According to ωB97X-D3(BJ), gaseous NHMe⁺ (singlet, rearranged, cation of: methylaminyl radical) has a zero point energy (ZPE) of 1.484 eV, a lowest harmonic wavenumber ν̃_min of 948 cm-1 and a highest harmonic frequency ω_max of 3597 cm-1.
According to ωB97X-D3(BJ), gaseous SiH2(SMe2) (name: (dimethyl sulfide)dihydridosilicon) has a zero point energy (ZPE) of 2.548 eV.
According to ωB97X-D3(BJ), gaseous Mo(C2H4)(CO)2⁻ (doublet, anion of: dicarbonyl(ethylene)molybdenum) has a zero point energy (ZPE) of 1.837 eV.
According to ωB97X-D3(BJ), gaseous GeMe2Br (name: bromodimethylgermanium) has a zero point energy (ZPE) of 2.018 eV.
According to ωB97X-D3(BJ), gaseous TiCl4(CO)⁻ (doublet, anion of: carbonyltetrachlorotitanium) has a zero point energy (ZPE) of 0.325 eV, a lowest harmonic wavenumber ν̃_min of 27 cm-1 and a highest harmonic frequency ω_max of 2238 cm-1.
According to ωB97X-D3(BJ), gaseous AlH (name: aluminium monohydride) has a zero point energy (ZPE) of 0.104 eV and a vibrational constant ωe of 1681 cm-1.
At the ωB97X-D3(BJ) level, gaseous CoCl2(OH) (name: dichloro(hydroxo)cobalt) shows a zero point energy (ZPE) of 0.421 eV, a lowest harmonic wavenumber ν̃_min of 106 cm-1 and a highest harmonic frequency ω_max of 3868 cm-1.
According to ωB97X-D3(BJ), gaseous PhNMe2⁺ (doublet, cation of: N,N-dimethylaniline) has a zero point energy (ZPE) of 4.768 eV.
At the ωB97X-D3(BJ) level, gaseous ZrMeCl (name: chloro(methyl)zirconium) (remark: a ground state's spin is unsure) shows a zero point energy (ZPE) of 0.931 eV, a lowest harmonic wavenumber ν̃_min of 93 cm-1 and a highest harmonic frequency ω_max of 3124 cm-1.
At the ωB97X-D3(BJ) level, gaseous As(OH)⁺ (doublet, cation of: hydroxoarsenic) shows a zero point energy (ZPE) of 0.335 eV.
According to ωB97X-D3(BJ), gaseous IrCp(CO)(PF3)⁻ (doublet, anion of: carbonyl(cyclopentadienyl)(trifluorophosphine)iridium) has a zero point energy (ZPE) of 2.738 eV.
According to ωB97X-D3(BJ), gaseous W(CO)4(OH2)⁺ (doublet, cation of: aquatetracarbonyltungsten) has a zero point energy (ZPE) of 1.599 eV.
At the ωB97X-D3(BJ) level, gaseous GaH(PH3)⁺ (doublet, cation of: hydrido(phosphine)gallium) shows a zero point energy (ZPE) of 0.884 eV, a lowest harmonic wavenumber ν̃_min of 38 cm-1 and a highest harmonic frequency ω_max of 2554 cm-1.
At the ωB97X-D3(BJ) level, gaseous AlO(OH)⁺ (doublet, cation of: hydroxooxoaluminium) shows a zero point energy (ZPE) of 0.408 eV, a lowest harmonic wavenumber ν̃_min of 103 cm-1 and a highest harmonic frequency ω_max of 3975 cm-1.
At the ωB97X-D3(BJ) level, gaseous tBuF (name: tert-butyl fluoride) shows a zero point energy (ZPE) of 3.379 eV.
At the ωB97X-D3(BJ) level, gaseous MoCp(allyl)(CO) (name: (allyl)(carbonyl)(cyclopentadienyl)molybdenum) (remark: a ground state's spin is unsure) shows a zero point energy (ZPE) of 4.501 eV.
At the ωB97X-D3(BJ) level, gaseous CF3NF2⁻ (doublet, much stretched, anion of: pentafluoromethylamine) shows a zero point energy (ZPE) of 0.567 eV, a lowest harmonic wavenumber ν̃_min of 106 cm-1 and a highest harmonic frequency ω_max of 1262 cm-1.
At the ωB97X-D3(BJ) level, gaseous NbO(NH2)3 (name: triamidooxoniobium) (remark: a structure keeps a stray imaginary mode) shows a zero point energy (ZPE) of 2.124 eV.
At the ωB97X-D3(BJ) level, gaseous ZrCl2(NH2)2⁺ (doublet, cation of: diamidodichlorozirconium) shows a zero point energy (ZPE) of 1.411 eV.
At the ωB97X-D3(BJ) level, gaseous ZrCl⁺ (triplet, cation of: zirconium monochloride) shows a zero point energy (ZPE) of 0.029 eV and a vibrational constant ωe of 469 cm-1.
At the ωB97X-D3(BJ) level, gaseous MoO2Cl2(NHMe2)⁺ (doublet, in loosely held pieces, cation of: dichloro(dimethylamine)dioxomolybdenum) shows a zero point energy (ZPE) of 2.755 eV.
According to ωB97X-D3(BJ), gaseous SiF3(NCO)⁺ (doublet, cation of: trifluoro(isocyanato)silane) has a zero point energy (ZPE) of 0.588 eV and a highest harmonic frequency ω_max of 1919 cm-1.
According to ωB97X-D3(BJ), gaseous InBr3(thf) (name: tribromo(tetrahydrofuran)indium) has a zero point energy (ZPE) of 3.332 eV.
According to ωB97X-D3(BJ), gaseous SiH2⁻ (doublet, anion of: silylene) has a zero point energy (ZPE) of 0.297 eV.